DFT results

r2SCAN ΔSCF on r2SCAN+rVV10 geometries predicts that a surface Ge atom (bonded to 3 Ge, and to Zr of the adsorbate; 0.2 Å above the adsorbate-free surface's top heavy atom) beside the adsorbed product of the step Ge-H* + Zr(NMe2)4 → Ge-Zr(NMe2)3* + HNMe2 on (2×1)-reconstructed Ge(100) surface with each dimer atom capped by one H (adsorption density 0.78 nm⁻²) (remark: its lab check passed, but had no case like this; a 3p hole stands in for the 3d one; the product may have lower forms) has a core-level Ge 3d5/2 binding energy (from the vacuum level of the adsorbate-free surface, calibrated to one measured line) of 33.28 eV, a core-level Ge 3d5/2 binding-energy shift (relative to the substrate's own line) of -0.38 eV, an initial-state part of the Ge 3d5/2 shift (relative to the substrate's own line) of -0.42 eV and a final-state (screening) part of the Ge 3d5/2 shift (relative to the substrate's own line) of 0.04 eV.